We ran detailed balance with unit sticking on rev-vdW-DF2 on Al(N(CH3)2)2(acac) adsorbed on Al-terminated NiAl(100) (acac: acetylacetonate) (remark: this method missed its lab check on binding energies) and found that its log10(k<sub>des</sub>/s⁻¹) at 200 °C is -21.7, its log10(k<sub>des</sub>/s⁻¹) at 300 °C is -14.1 and its log10(k<sub>des</sub>/s⁻¹) at 400 °C is -8.8. When Al(C2H5)2Cp adsorbed on Al-terminated Ni2Al3(10-11) is calculated with detailed balance with unit sticking on optB88-vdW//rev-vdW-DF2 (remark: the same calculation in rev-vdW-DF2 missed its lab check on binding energies; an adsorbate's ring lies on the surface, and has nearly left its metal; some starts fell apart, so it may be short-lived), the log10(k<sub>des</sub>/s⁻¹) at 200 °C is -3.6, the log10(k<sub>des</sub>/s⁻¹) at 300 °C is 0.3 and the log10(k<sub>des</sub>/s⁻¹) at 400 °C is 3.0. When HI adsorbed on Al/Cu-terminated η2-CuAl(001) (axes b < c < a) is calculated with detailed balance with unit sticking on rev-vdW-DF2 (remark: this method missed its lab check on binding energies; some starts fell apart, so it may be short-lived), the log10(k<sub>des</sub>/s⁻¹) at 200 °C is 10.9, the log10(k<sub>des</sub>/s⁻¹) at 300 °C is 11.5 and the log10(k<sub>des</sub>/s⁻¹) at 400 °C is 11.8. We ran detailed balance with unit sticking on RPBE//rev-vdW-DF2 on the CH<sub>2</sub>CF<sub>2</sub> adsorbate on Ir(100) (remark: the same calculation in rev-vdW-DF2 missed its lab check on binding energies) and found that its log10(k<sub>des</sub>/s⁻¹) at 200 °C is 9.2, its log10(k<sub>des</sub>/s⁻¹) at 300 °C is 10.5 and its log10(k<sub>des</sub>/s⁻¹) at 400 °C is 11.4. We ran detailed balance with unit sticking on rev-vdW-DF2 on cyclo[CH(SiCl3)CHCHCHCH] adsorbed on Si/Ti-terminated Ti5Si3(0001) (remark: this method missed its lab check on binding energies; the program warned about an electronic state) and found that its log10(k<sub>des</sub>/s⁻¹) at 200 °C is -5.5, its log10(k<sub>des</sub>/s⁻¹) at 300 °C is -1.3 and its log10(k<sub>des</sub>/s⁻¹) at 400 °C is 1.7. We ran detailed balance with unit sticking on rev-vdW-DF2 on adsorbed HfF<sub>3</sub> on the silicon-terminated (210) surface of HfSi (indexed with b < c < a) (remark: this method missed its lab check on binding energies) and found that its log10(k<sub>des</sub>/s⁻¹) at 200 °C is -16.2, its log10(k<sub>des</sub>/s⁻¹) at 300 °C is -10.3 and its log10(k<sub>des</sub>/s⁻¹) at 400 °C is -6.2. We ran detailed balance with unit sticking on r2SCAN+rVV10//rev-vdW-DF2 on Mo(PF<sub>3</sub>)<sub>6</sub> adsorbed on the Si-terminated Mo<sub>5</sub>Si<sub>3</sub>(110) surface (remark: the same calculation in rev-vdW-DF2 missed its lab check on binding energies) and found that its log10(k<sub>des</sub>/s⁻¹) at 200 °C is 12.0, its log10(k<sub>des</sub>/s⁻¹) at 300 °C is 12.9 and its log10(k<sub>des</sub>/s⁻¹) at 400 °C is 13.5. When CH<sub>3</sub>C(CH<sub>2</sub>)NCH<sub>2</sub> on the Ni/Si-terminated NiSi(010) surface (b < a < c setting) is calculated with detailed balance with unit sticking on r2SCAN+rVV10//rev-vdW-DF2 (remark: the same calculation in rev-vdW-DF2 missed its lab check on binding energies), the log10(k<sub>des</sub>/s⁻¹) at 200 °C is -22.6, the log10(k<sub>des</sub>/s⁻¹) at 300 °C is -15.3 and the log10(k<sub>des</sub>/s⁻¹) at 400 °C is -10.2.